Calculated properties

Crystal, Symmetry, System, Theory, Remark, Result
Rh_4 on TiN(111) with the next N plane completely substituted by NH groups, -, lowest in energy among the heaped or upright isomers, r2SCAN+rVV10, an idealized termination, "shortest Rh-Rh distance in the cluster 2.41 Å; shortest interatomic distance to N in the surface 2.12 Å; net Bader charge of the cluster 0.04 e; net Hirshfeld spin moment of the cluster 0.0 Bohr magnetons; adhesion energy of the cluster to the support, without cluster relaxation energy (positive = attractive) 3.14 eV"
free-standing (100) slab of tetragonal (P42/nmc) HfO2 with 8 cation layers, -, "bare slab, lateral cell dimensions optimized, areas based on the original cut, indices in the 3.6 × 3.6 × 5.2 Å basis", r2SCAN on r2SCAN+rVV10 geometries, "not checked against measurements; the film left that phase as it relaxed, and what it became depends on the search", slab energy in excess of the bulk crystal divided by the total area of both surfaces 0.857 J m-2; energy with respect to the bulk monoclinic (P21/c) phase 393.4 meV per cation; abs(E_vac(top face) − E_vac(bottom face)) 0.00 eV
cyclo[C(CHCH)CCHCHCHCH]* + O* → cyclo[C(CCH)CCHCHCHCH]* + OH* on Ru(10-15), -, -, optB88-vdW//rev-vdW-DF2, the same calculation in rev-vdW-DF2 missed its lab check, reaction barrier referenced to the separately adsorbed reactants 1.42 eV
rutile SnO2, P42/mnm, "F on O's site, charge +1", DFT-r2SCAN, -, "avg. Bader charge (3 Sn sites, 2.2 Å from defect center) 2.58 e; O Bader charge (one atom, 2.6 Å from the defect center) -1.27 e; avg. Bader charge (8 O sites, 2.9 Å from defect center) -1.28 e; avg. Bader charge (2 O sites, 3.2 Å from defect center) -1.28 e; O Bader charge (one atom, 3.4 Å from the defect center) -1.28 e"